First-principles data

Compound & Symmetry & System & Method & Remark & Result & experiment \\
\hline
one Cl atom on the otherwise adsorbate-free, distorted (100) surface of cubic TaN & - & - & r2SCAN+rVV10 & not checked against measurements; the program warned about an electronic state; the slab's magnetism may be an artefact; a soft, vacancy-free slab, unlike the real crystal & adatom binding energy relative to the free atom (negative = bound) -4.562 eV & - \\
Cp adsorbed on Ru(0001) & - & - & rev-vdW-DF2 & - & minimum adsorbate–surface C–Ru distance 2.16 Å; length of the longest C-C bond within the adsorbed species 1.48 Å & - \\
monoclinic HfO2 & P21/c & Ni on Hf's site, charge 0, spin 1, about C1 symmetry, nucleus: Ni with 6 O at 1.86 to 2.18 Å, part of the defect and with the most spin & HSE & transition-metal guests' couplings missed their lab check; the ground state is unsure; much of the isotropic part may be the PAW potential's error; the orbital term is left out, and may be large & principal component of A(⁶¹Ni) with the smallest absolute value -45.6 MHz; ⁶¹Ni A-tensor principal value (middle by magnitude) 50.8 MHz; ⁶¹Ni A-tensor principal value of greatest magnitude 61.3 MHz; core-polarisation contribution to a$_{iso}$(⁶¹Ni) 51.5 MHz & - \\
gaseous Mo(CO) & - & name: carbonylmolybdenum & B2GP-PLYP-D3(BJ)//ωB97X-D3(BJ) & not checked against measurements; a ground state's spin is unsure & adiabatic electron affinity 0.78 eV; negative-ion vertical detachment energy 0.79 eV & - \\
InAs (F-43m) with O on 3.7% of the As sites (6.6×10²⁰ cm⁻³) & - & periodic array of neutral dopants, at the undoped r2SCAN+rVV10 lattice, no spin-orbit coupling & TASK on r2SCAN geometries & not checked against measurements; its carriers are neither clearly free nor bound & ΔE$_V$ on doping (host-core aligned) -0.063 eV; remaining spectral weight at the top of the valence band 91 %; atom-projected weight of O at the valence band edge E$_V$ 0.8 % & - \\
bare NiSi(010), in the setting Pnma, whose b is the shortest axis & - & surface Si atom (bonded to 4 Ni and Si, and to F of the adsorbate; 0.1 Å above the adsorbate-free surface's top heavy atom) beside adsorbed atomic F, coverage 0.89 per nm² & PBEsol ΔSCF on r2SCAN+rVV10 geometries & its lab check passed, but had no case like this; the thin slab distorts; the surface is metastable, as it has a lower form & silicon 2p3/2 electron binding energy below the Fermi level after calibration against a single experimental peak 100.20 eV; Si 2p3/2 core-level shift with respect to the substrate line 0.43 eV & - \\
near-interface Si dangling bond with three C back-bonds at SiO$_2$/4H-SiC(11$\bar{2}$0) & - & 0.8 Å into the 4H-SiC from interface 2, total charge 0, reaction: Si• + H2 → Si-H + H & HSE & one path at one site in one model; the H2 is bound to the site; this method missed its lab check & initial-state energy on the reaction path, measured from the bare neutral dangling bond and isolated H$_2$ 1.17 eV; saddle-point energy relative to the neutral dangling bond and H$_2$ at infinite separation 1.27 eV; formation energy of the final state from the neutral dangling bond and gas-phase H$_2$ 1.21 eV; reaction energy from isolated reactants to isolated products 0.87 eV & - \\
ordered In$_{0.75}$Al$_{0.25}$As & P$\bar{4}$3m & molybdenum-for-indium substitution, ordered alloy & r2SCAN+rVV10 & - & d$_{min}$(Mo–As), q = +1 2.49 Å; displacement of Mo from the lattice site in charge state +1 0.01 Å & - \\
anatase TiO$_2$ & I4$_1$/amd & hydrogen-for-oxygen substitution & HSE06 + a hydrogenic model with r2SCAN's band mass & the host's gap is unsure; this method missed its lab check & (+/0) donor level above the valence band 3.68 eV; (+/0) donor level below the conduction band 0.00 eV & TiO2 (phase not stated): defect level below the conduction band 20 meV (for H, shallow donor) \\
underdense amorphous InGaZnO$_4$ of density 5.53 g/cm³ & - & O atom (bonded to 3 In and 1 Zn; 3.35 Å from the defect) at an O vacancy holding one H (charge +1; as H on metal; the missing O was bonded to 1 Ga and 2 Zn; nearest metals Ga at 1.7 Å, Zn at 2.0 Å, Ga at 3.0 Å, Zn at 3.1 Å and Ga at 3.7 Å) & r²SCAN & not checked against measurements; a learned potential made the glass; without the cell's charged background, about 0.2 eV higher per unit of positive charge; with the core hole its sign may differ & O 1s binding energy shift without final-state effects, relative to the O average in the defect-free film -0.01 eV; ΔE$_B$(O 1s, initial state) with respect to the same site in the defect-free cell 0.07 eV & - \\
alpha-Al2O3 & R-3c & C on O's site next to Ge on Al's site, charge -1, C1 symmetry, local vibrational mode: the highest of 2 & r²SCAN & its lab check passed, but had no case like this & harmonic vibrational frequency shift on substituting ¹³C for the defect's ¹²C -37.1 cm⁻¹ & - \\
gas-phase ion-pair formation e⁻ + GeCl3(NEtMe) → GeCl3⁻ + NEtMe⁺ (rearranged) + e⁻ & - & - & r2SCAN-D4//ωB97X-D3(BJ) & not checked against measurements & E$_{th}$ (thermochemical, 0 K) 4.38 eV & - \\
reaction AlH3(N(CH3)3)* → AlH3* + N(CH3)3* on Al-terminated θ-CuAl2(001) precovered with 2.2 dmap per nm² & - & 1.83 nm² cell, dmap: 1-dimethylamino-2-propoxide & harmonic transition-state theory on r2SCAN+rVV10//rev-vdW-DF2 & the same calculation in rev-vdW-DF2 missed its lab check on clean surfaces' barriers; the surface itself rearranges; no saddle, and the path may rise further; may be too fast, as any rise to the separated fragments isn't counted & log10 k$_f$(200 °C) in s⁻¹ 11.6; log10 k$_f$(300 °C) in s⁻¹ 12.0; log10 k$_f$(400 °C) in s⁻¹ 12.3; log10(reaction probability per collision from the gas) at 300 °C, site blocking by the layer ignored 0.0 & - \\
interstitial oxygen in amorphous indium gallium zinc oxide (In:Ga:Zn = 1:3:6) & - & at a site where it rests at charge 0 as a peroxide ion, with O bonded to Ga at 1.93 Å, Ga at 1.95 Å, and O bonded to Zn at 1.97 Å, Zn at 2.05 Å & HSE & a learned potential made the glass; not checked against measurements, and a related check on crystals missed; a single hole may be bound too weakly; one site in one model; includes a lasting rearrangement of the glass & (0/-) acceptor level below the conduction band 1.09 eV; (-/2-) double acceptor level below the conduction band 1.33 eV; (0/-) acceptor level above the valence band 1.78 eV; (-/2-) double acceptor level above the valence band 1.54 eV & - \\
polar orthorhombic (Pca21) Hf$_{0.5}$Zr$_{0.5}$O$_2$ with Ti on 6.25% of the cation sites & - & (111) layer under equibiaxial strain of -1%, one Hf$_{15}$Zr$_{15}$Ti$_2$O$_{64}$ special quasi-random cell, domain-wall-free switching with interchange of spacer and polar sublayers & LDA & not checked against measurements & energy of the switched state referenced to the as-built state, dopants staying on the same sites -0.2 meV per formula unit; spontaneous polarization P$_s$ (half the switched charge along c) 59.6 μC cm⁻² & - \\
a-InGaZnO (In:Ga:Zn = 1:3:2) & - & O atom (bonded to 2 In and 2 Ga; 3.56 Å from the defect) at an O vacancy holding one H (charge +1; as H on metal; the missing O was bonded to 2 In, 1 Ga and 1 Zn; nearest metals In at 2.1 Å, In at 2.2 Å, Ga at 2.2 Å, Zn at 2.6 Å and Zn at 3.6 Å) & r²SCAN & not checked against measurements; a learned potential made the glass; without the cell's charged background, about 0.2 eV higher per unit of positive charge; with the core hole its sign may differ & O 1s binding energy shift without final-state effects, relative to the O average in the defect-free film 0.53 eV; ΔE$_B$(O 1s, initial state) with respect to the same site in the defect-free cell 0.12 eV & - \\
monoclinic ZrO$_2$ & P2$_1$/c & nitrogen-for-oxygen substitution neighboring a vacant oxygen site, charge 0, spin 1/2, on the O site with 4 Zr at a mean 2.21 Å and the O site with 3 Zr at a mean 2.09 Å, about C1 symmetry, nucleus: Zr with 6 O at 2.08 to 2.28 Å and 1 N at 2.21 Å, 6.23 Å from the atom with the most spin & r2SCAN on HSE06 geometries & not checked against measurements & C$_Q$(⁹¹Zr) -28.3 MHz & - \\
beta-Si$_3$N$_4$ & - & aluminum-for-silicon substitution neighboring a carbon-for-silicon substitution, charge -1, Cs symmetry, local vibrational mode: the 2nd highest of 2, in a phonon gap & RPBE at r2SCAN's lattice & its lab check passed, but had no case like this & harmonic vibrational frequency 774 cm⁻¹ & - \\
W & Im$\bar{3}$m & uniaxial strain ⊥ (110), zero transverse strain & RPBE & past the first instability in r2SCAN & tensile Cauchy stress σ at a strain of 24% 49.5 GPa; tensile Cauchy stress σ at a strain of 27% 50.0 GPa; tensile Cauchy stress σ at a strain of 30% 49.5 GPa; tensile Cauchy stress σ at a strain of 33% 48.5 GPa & - \\
MoCp(CO)2(NO) adsorbed on Mo(110) precovered with 11.4 H per nm² & - & 1.75 nm² cell & rev-vdW-DF2 & this method missed its lab check on clean surfaces; an adsorbed state may be short-lived; it may split as it lands & weakening of adsorption relative to the clean surface (positive if weaker) 0.81 eV & - \\
*CH$_3$NH → *CH$_2$NH + *H on NbSi$_2$(10$\bar{1}$2) (Si-terminated) & - & - & rev-vdW-DF2 & this method missed its lab check & energy barrier for the surface reaction from the adsorbed initial state 1.36 eV & - \\
the gas-phase addition MoOCl3 + BH3 → MoH(BH2O)Cl3 & - & - & ωB97X-D3(BJ) & - & transition-state entropy at 298 K and 1 bar (relative to the separated reactants, doublet path, step 2 of 2) -154.6 J/(mol K); zero-point contribution to the transition-state enthalpy (relative to the separated reactants, doublet path, step 2 of 2) 8.5 kJ/mol & - \\
clean (100) surface of silicon with p(2×2) ordering of buckled dimers & - & C atom (bonded to H and 2 C; one of 3 alike) of intact adsorbed aniline, adsorbed at a surface density of 0.85 × 10¹⁴ per cm² & HSE06 ΔSCF on r2SCAN+rVV10 geometries & not checked against measurements; less sure, as electrons probably drifted into a level that the hole pulls down & core-level C 1s binding-energy shift (relative to C bonded to H and 2 C in gaseous aniline, 1.39 and 1.39 Å from its heavy neighbours) -0.53 eV & - \\
free-standing 2H-WS$_2$ monolayer with one W atom replaced by vanadium and one H atom adsorbed beside it & - & - & HSE & the same atoms are lower as another defect; not checked against measurements & pairing energy for neutral pair from neutral constituents (positive means attraction) 1.77 eV & - \\